DFT results

r²SCAN run on W2Si3Ge in Amm2 finished: DOS within ~0.2 eV of EF = 0.083 states/eV per atom
GGA-PBE run on cubic SrVO3 in Pm-3m, -0.5% biaxial strain parallel to (110) finished: DOS within ~0.2 eV of EF = 0.341 states/eV per atom, strain energy = 0.754 meV per atom, average in-plane normal stress (+ tensile, − compressive) = -1.838 GPa